Calculated properties

[HSE] SiTe [Cmc21, #36]: calculated direct gap Eg^dir = 1.04 eV, calculated Eg (with SOC) = 0.91 eV; vs measured: SiTe (amorphous): optical gap = 1.24 eV (mobility edge to mobility edge transition, pump-probe reflectivity)